Calculated properties

B3LYP-D4/C-PCM with no outer waters run on Ga(C₂O₄)₃³⁻ (aq), octahedral, singlet, ligand bound by 6 carboxyl O; ligand, in any protonation state: oxalate finished: highest harmonic vibrational frequency = 1716 cm-1
B3LYP-D4/C-PCM with no outer waters run on aqueous [TiO(C6H5NO2)(H2O)4]²⁺, distorted octahedral, singlet, ligand bound by 1 carboxyl O, protonated at ring N; ligand, in any protonation state: picolinate finished: highest harmonic vibrational frequency = 3838 cm-1
B3LYP-D4/C-PCM with no outer waters run on aqueous species Zn(C₆H₆NO₆)(H₂O)₂⁻, distorted octahedral, singlet, ligand bound by 1 amine N and 3 carboxyl O; ligand, in any protonation state: nitrilotriacetate finished: highest harmonic vibrational frequency = 3836 cm-1
B3LYP-D4/C-PCM with no outer waters run on aqueous [Sr(C2O4)(OH)(H2O)5]⁻, distorted dodecahedral, singlet, ligand bound by 2 carboxyl O; ligand, in any protonation state: oxalate finished: highest harmonic vibrational frequency = 3848 cm-1
B3LYP-D4/C-PCM with no outer waters run on aqueous [Ba(OH)2(H2O)6], distorted square antiprismatic, singlet finished: highest harmonic vibrational frequency = 3845 cm-1
B3LYP-D4/C-PCM with no outer waters run on [TaO(C₂H₃O₂)(OH)₄]2− in water, distorted octahedral, singlet, ligand bound by 1 carboxyl O; ligand, in any protonation state: acetate finished: highest harmonic vibrational frequency = 3824 cm-1
B3LYP-D4/C-PCM with no outer waters run on neutral complex [Hf(C₅H₇O₂)₂(OH)₂(H₂O)] in water, pentagonal bipyramidal, singlet, ligand bound by 4 carbonyl O; ligand, in any protonation state: acetylacetonate finished: highest harmonic vibrational frequency = 3839 cm-1